Simulation summary

- W(110) (bare) against a-Si3N4 terminated by NH2 at 4.3 per nm² and NH at 4.3 per nm², initial uptake of MoF6 after the inhibitor acetic acid (100 Pa; a full layer wherever it stays), precursor at 10 Pa: transition-state theory on optB88-vdW//r²SCAN+rVV10 (no better than guessing on published processes) (remark: r2SCAN+rVV10 missed its lab check on sticking probabilities; first steps on ideal surfaces, not a film's selectivity; one patch of a glass that a learned potential made; the limits are for a further step that takes 1 s or no time; the slab has a lower form; this approach missed its lab check on selectivity; uptake on W(110) may be too low) lower limit of log10 of the uptake rate on W(110) over that on Si3N4 (250 °C) -17.9, lower limit of log10 of the uptake rate on W(110) over that on Si3N4 (400 °C) -13.7, upper limit of log10 of the uptake rate on W(110) over that on Si3N4 (250 °C) 8.2, upper limit of log10 of the uptake rate on W(110) over that on Si3N4 (400 °C) 8.5